Q: What does GGA-PBEsol give for β-tin Ge (I41/amd)?
A: The density of states within about 0.2 eV of the Fermi level is 0.389 states/eV per atom and the mean Fermi velocity is 13.78 10⁵ m/s.

Task: estimate the RPBE result for the Rh-Ni-Al compound RhNiAl2 (P4/mmm) (pressure: 4.5 GPa).
Answer: density of states within about 0.2 eV of the Fermi level 0.425 states/eV per atom and mean Fermi velocity 4.719 10⁵ m/s